NaCl-type LuS by HISS => electronic density of states near the Fermi level (within about 0.4 eV) 0.352 states/eV per atom
La6In2NO in Fm-3m, no. 225 by LDA => electronic density of states near the Fermi level (within about 0.4 eV) 0.596 states/eV per atom